Computed values

According to r2SCAN, the (100) surface of BaIn3Bi (I4mm) (7.3 Å film) (remark: doubtful: the cells may differ in a second way, such as a distortion that only some of them made, so their differences needn't come from the stated change) has an E<sub>vac</sub> − E<sub>F</sub> of 3.60 eV.
At the HSE06 level, a (101) surface slab of LaY<sub>2</sub>Sc<sub>2</sub> (about 12 Å thick, orientation given in the ordered crystal's axes, with lutetium in place of the outermost scandium) shows an E<sub>vac</sub> − E<sub>F</sub> of 2.98 eV.